- 3C-SiC (F-43m), Al on Si's site next to a vacancy of C, 3C polytype, charge 0, spin 1/2, about Cs symmetry, nucleus: C with 4 Si at 1.88 to 1.90 Å, 1.9 Å from the atom with the most spin: r2SCAN on HSE06 geometries ∫(ρ↑ − ρ↓) dV over the atom's Voronoi cell 0.019 electrons
- c-Si, zinc–selenium defect pair (Zn_Si–Se_Si), charge +1, spin 1/2, about Cs symmetry, nucleus: Se with 3 Si at 2.44 to 2.45 Å and 1 Zn at 2.62 Å, part of the defect, 3.99 Å from the atom with the most spin: DD-PBE0 on HSE06 geometries (remark: probably depends on the cell's size) ∫(ρ↑ − ρ↓) dV over the atom's Voronoi cell 0.005 electrons
- monoclinic ZrO2 (P21/c), La on Zr's site next to Ta on Zr's site, charge +1, spin 1/2, about C1 symmetry, nucleus: O with 3 Zr at 2.06 to 2.16 Å, 2.79 Å from the atom with the most spin: r2SCAN on HSE06 geometries (remark: a lower, rearranged state exists) ∫(ρ↑ − ρ↓) dV over the atom's Voronoi cell 0.027 electrons
- rutile TiO2 (P42/mnm), Fe on Ti's site, charge -1, spin 5/2, about D2h symmetry, nucleus: Ti with 6 O at 1.90 to 2.05 Å, 3.51 Å from the atom with the most spin, mean of 4 alike: DFT-HSE06 ∫(ρ↑ − ρ↓) dV over the atom's Voronoi cell 0.011 electrons, Ns↑ − Ns↓ in the atom's PAW sphere 0.001 electrons, l = 1 component of the spin population in the atom's PAW sphere 0.001 electrons, integrated d spin density inside the atomic PAW sphere 0.011 electrons
- ordered Hf0.5Zr0.5O2 (No. 7), strontium–strontium defect pair (Sr_Hf–Sr_Hf), polar orthorhombic phase, Hf and Zr in alternate (001) planes, charge -1, spin 1/2, about C1 symmetry, nucleus: Zr with 7 O at 2.03 to 2.38 Å, 2.11 Å from the atom with the most spin: DD-PBE0 on HSE06 geometries (remark: this charge is never the stable one) ∫(ρ↑ − ρ↓) dV over the atom's Voronoi cell -0.012 electrons
- alpha-quartz SiO2 (P3221), Sn on Si's site next to Zr on Si's site, charge +1, spin 1/2, about C1 symmetry, nucleus: Si with 4 O at 1.60 to 1.61 Å, 3.38 Å from the atom with the most spin: DFT-HSE06 ∫(ρ↑ − ρ↓) dV over the atom's Voronoi cell 0.000 electrons
- baddeleyite-type HfO2, titanium–tin defect pair (Ti_Hf–Sn_Hf), charge -1, spin 1/2, about C1 symmetry, nucleus: O with 3 Hf at 2.11 to 2.22 Å and 1 Ti at 2.19 Å, 2.19 Å from the atom with the most spin: r2SCAN on HSE06 geometries ∫(ρ↑ − ρ↓) dV over the atom's Voronoi cell 0.015 electrons
- cubic In2O3, vacancy–hafnium defect pair (V_In–Hf_In), charge -1, spin 1/2, on the In site with 6 O at a mean 2.18 Å and the In site with 6 O at a mean 2.19 Å, about C1 symmetry, nucleus: In with 6 O at 2.10 to 2.27 Å, 2.22 Å from the atom with the most spin: r2SCAN on HSE06 geometries (remark: this charge is never the stable one) ∫(ρ↑ − ρ↓) dV over the atom's Voronoi cell -0.007 electrons